DFT results

formula & space group & system & theory & result \\
\hline
B12 Ba1 Y1 & P4/mmm & - & optPBE-vdW & average DOS within approximately ±0.4 eV of the Fermi level 0.072 states/eV per atom \\
ordered Ge$_{1.5}$Si$_{3.5}$C & P3m1 & indium substituting for germanium (next to 1 Ge and 3 Si), 1-in-12 replacement & r2SCAN & average DOS within approximately ±0.4 eV of the Fermi level 0.108 states/eV per atom \\
LaFeSi2 & Cmcm & - & HSE06 & average DOS within approximately ±0.4 eV of the Fermi level 0.362 states/eV per atom \\
Ag2 Al1 Ba1 & P6$_3$/mmc & - & r2SCAN & average DOS within approximately ±0.4 eV of the Fermi level 0.517 states/eV per atom \\
Al8 Mo3 & C2/m & gold substituting for molybdenum (11-fold site), 11.1% Au-doped & r2SCAN & average DOS within approximately ±0.4 eV of the Fermi level 0.252 states/eV per atom \\
ordered Hf$_{0.25}$Zr$_{0.75}$S$_{0.25}$Te$_{1.75}$ & P3m1 & neutral zirconium vacancy defect (site 2 of 3), 48-atom host supercell & HISS & average DOS within approximately ±0.4 eV of the Fermi level 0.197 states/eV per atom \\
Mn2 Ni3 Pd1 & P2/m & - & optPBE-vdW & average DOS within approximately ±0.4 eV of the Fermi level 0.997 states/eV per atom; near-E$_F$ spin polarization 21.80 %; highest spin moment of any atom 3.440 μ_B \\
1T-niobium diselenide & P$\bar{3}$m1 & - & PBEsol & average DOS within approximately ±0.4 eV of the Fermi level 0.543 states/eV per atom \\
Al3 Au2 Hf2 Ir1 Zr1 & Amm2 & titanium substituting for zirconium, 1-in-4 replacement & PBEsol & average DOS within approximately ±0.4 eV of the Fermi level 0.563 states/eV per atom \\
Al1 Fe4 Si3 & P4/mmm & neutral iron vacancy defect, 32-atom host supercell & HSE06 & average DOS within approximately ±0.4 eV of the Fermi level 0.209 states/eV per atom \\
Ta5Nb3C8 & P4/mmm & - & PBEsol & average DOS within approximately ±0.4 eV of the Fermi level 0.330 states/eV per atom \\
1T-niobium disulfide & P$\bar{3}$m1 & zinc substituting for niobium, 25% Zn-doped & r²SCAN+rVV10 & average DOS within approximately ±0.4 eV of the Fermi level 0.324 states/eV per atom \\
Au5AgZn4 & P4/mmm & - & r²SCAN+rVV10 & average DOS within approximately ±0.4 eV of the Fermi level 0.230 states/eV per atom \\
HfTaSe & P4/nmm & - & r²SCAN+D3(BJ) & average DOS within approximately ±0.4 eV of the Fermi level 0.553 states/eV per atom \\
CaIrGaAl & R3m & - & r²SCAN+SOC & average DOS within approximately ±0.4 eV of the Fermi level 0.385 states/eV per atom \\
Mg4 Zn3 & P6$_3$/m & - & r2SCAN & average DOS within approximately ±0.4 eV of the Fermi level 0.286 states/eV per atom \\
O6 Ru1 Ti2 V1 & R3 & - & HSE06 & average DOS within approximately ±0.4 eV of the Fermi level 0.030 states/eV per atom; near-E$_F$ spin polarization 83.06 %; highest spin moment of any atom 2.038 μ_B \\
ordered Ta$_{0.5}$Nb$_{0.5}$FeB & Amm2 & gallium substituting for boron (site 1 of 2), 1-in-10 replacement & PBEsol & average DOS within approximately ±0.4 eV of the Fermi level 0.442 states/eV per atom; near-E$_F$ spin polarization -12.17 %; net spin magnetisation per cell 19.34 μ_B; highest spin moment of any atom 2.254 μ_B \\
Mo1 Nb1 S1 Se3 & Pmm2 & phosphorus substituting for sulfur, 1-in-4 replacement & HISS & average DOS within approximately ±0.4 eV of the Fermi level 0.282 states/eV per atom \\
Ga4 Pd3 Pt1 & R3 & neutral palladium antisite on the platinum site, 32-atom host supercell & HSE06 & average DOS within approximately ±0.4 eV of the Fermi level 0.218 states/eV per atom \\
B2 In3 Rh6 Sn2 & P$\bar{6}$2m & neutral indium vacancy defect, 26-atom host supercell & r2SCAN & average DOS within approximately ±0.4 eV of the Fermi level 0.387 states/eV per atom \\
Al3 Ir1 Ti2 & P6$_3$/mmc & ruthenium substituting for iridium, 1-in-6 replacement & HISS & average DOS within approximately ±0.4 eV of the Fermi level 0.351 states/eV per atom; near-E$_F$ spin polarization 20.16 %; net spin magnetisation per cell 14.53 μ_B; highest spin moment of any atom 1.144 μ_B \\
B2 Co3 Zr1 & R$\bar{3}$m & - & LDA & average DOS within approximately ±0.4 eV of the Fermi level 0.567 states/eV per atom \\
O4 W1 Y1 & Cmmm & - & HSE06 & average DOS within approximately ±0.4 eV of the Fermi level 0.323 states/eV per atom \\